According to HSEsol, Cu₅Ga₆ScSi (Cm, No. 8) (dopants close together) (remark: doubtful: it includes the strain energy of another functional's geometry) has an E_int of the pair (< 0 for attraction) of 0.101 eV.
According to DFT-PBEsol, ordered TiCuAl₅.₅Ga₀.₅ (P1, No. 1) (two solute atoms far from each other) (remark: doubtful: the cells may differ in a second way, such as a distortion that only some of them made, so their differences needn't come from the stated change) has an E_int of the pair (< 0 for attraction) of -0.123 eV.